Calculated properties

[r2SCAN meta-GGA] Si dangling bond (three O back bonds) near the SiO2/Si(001) interface (model 2), 2.6 Å from interface 1 on the amorphous SiO2 side (remark: one site in one model; one charge is only metastable; its depth differs with its charge; the same calculation in HSE06 missed its lab check): ε(+1/0) − E_VBM, Si = -0.35 eV